DFT results

compound	symmetry	functional	compression modulus [GPa]
MnNb2	I4/mmm	HSE06	215
In2LaBa	P4/mmm	PBEsol	37
YAg2Sr	Fm-3m	LDA	60
MgAgBO3	P-1	PBEsol	118
YRb3Cl6	R-3	PBEsol	14
Mo5VGe2	P-4m2	PBEsol	250
HgMg3S4	Cmmm	PBEsol+D3(BJ)	86
TiHfC	Pmn2_1	PBEsol	185
Sn4Si3C	P3m1	HSE06	72
Mg2Zn2TeS3	Cm	SevenNet-0 (machine-learned potential)	52
SrLaAg2As2	P-3m1	HSE06	62
Sr3CaCu2	P4/mmm	PBEsol	24